DFT results

Task: estimate the r2SCAN result for rhombohedral ordered Zn$_{0.6}$Hg$_{0.4}$Te (R3m, #160).
Answer: softest optical mode frequency at q = 0 (negative if unstable) 18.67 cm⁻¹

Task: estimate the PBEsol result for trigonal In$_{3}$GaAl$_{2}$Sb$_{6}$ (P3m1, #156).
Answer: ΔE$_{f}$ -0.07 eV/atom

Task: estimate the vdW-DF3-opt1 result for TlSiS3 (P-31m) (+1.5% biaxial strain in the (0001) plane) (remark: without LO-TO splitting).
Answer: highest optical phonon frequency at Γ 506 cm⁻¹

Q: What does HSE06 give for MgRuIrSn (F-43m)?
A: The softest optical mode frequency at q = 0 (negative if unstable) is 163.9 cm⁻¹.